We ran DFT (r2SCAN) on Pt1 Sc1 Ti2 [P4<sub>2</sub>/mmc, no. 131] and found that its enthalpy of formation is -0.60 eV per atom.
When Au1 Pt1 Zn2 [P4/mmm, no. 123] is calculated with r2SCAN, from the Fermi surface, the average unscreened plasma frequency is 7.02 eV.
When Li1 Mo1 O6 Ta1 [P2<sub>1</sub>/c, no. 14] is calculated with DFT (LDA), the volume per atom is 10.4 A^3/atom.
We ran DFT (r2SCAN) on Bi1 Mg1 Na1 [P6<sub>3</sub>mc, no. 186] and found that its calculated minimum direct band gap is 0.47 eV.
When La1 Lu1 Se3 [Cmcm, no. 63] is calculated with rev-vdW-DF2, the density is 6.93 g/cm^3 and the energy relative to competing phases is -15 meV/atom.
We ran DFT (r2SCAN) on Bi1 Se2 Ta1 [P-6m2, no. 187] and found that its volume per atom is 24.3 A^3/atom.
When Al2 Li1 Lu1 [F-43m, no. 216] is calculated with DFT (r2SCAN), the net spin moment is 0.00 Bohr magnetons per atom.
When KLaF<sub>4</sub> (potassium lanthanum tetrafluoride) [Cm, no. 8] is calculated with DFT (r2SCAN), the volume per atom is 15.5 A^3/atom.
When Ba1 S2 Tl2 [R-3m, no. 166] is calculated with r2SCAN+rVV10, the density is 6.56 g/cm^3, the energy relative to competing phases is 4 meV/atom and the atomisation energy per atom is 3.84 eV per atom.
When MgPtAl [P4/nmm] is calculated with r2SCAN, for the best-conducting or the mean polarisation (remark: above a zero of ε1 at 7.72 eV that is too damped to count), the energy of the lowest-lying plasmon mode for the most conducting or the mean polarization is 17.25 eV.
We ran DFT (r2SCAN) on Cl4 Rb2 S1 Zr1 [P4/mmm, no. 123] and found that its net spin moment is 0.00 Bohr magnetons per atom.
We ran DFT (r2SCAN) on Ga1 Ge1 Li1 Pd1 [Pbam, no. 55] and found that its volume per atom is 15.8 A^3/atom.